Calculated properties

When RbAlTiO4 (P6_3) is calculated with DFT (r2SCAN), the density is 3.11 g/cm³ and the cohesive energy is 5.97 eV/atom.